Computed values

crystal, method, ΔE vs. initial structure [eV]
"Si: the Si(001) surface with 1 Cl, 1 P, 1 Si and 2 H added, structure 07f370", PBEsol, 0.52